- BaY4Pt5 (space group Pnma, No. 62): r2SCAN enthalpy of formation -1.24 eV/atom
- Ge2Ir4O3 (space group P-1, No. 2), nonmagnetic calculation: r2SCAN enthalpy of formation -0.77 eV/atom
- Na2Ge2Se5 (space group Cmcm, No. 63): r²SCAN+rVV10 enthalpy of formation -0.69 eV/atom
- Hf4Zr3SbO16 (space group P1, No. 1): r2SCAN enthalpy of formation -3.42 eV/atom
- RuPSe (space group P21/c, No. 14): r2SCAN enthalpy of formation -0.70 eV/atom
- Ta3Re2 (space group I4/mmm, No. 139): revTPSS enthalpy of formation -0.39 eV/atom
- Zr3C2As2 (space group R-3m, No. 166): r2SCAN enthalpy of formation -0.79 eV/atom
- NiPtSi2 (space group Pmc21, No. 26): r2SCAN enthalpy of formation -0.58 eV/atom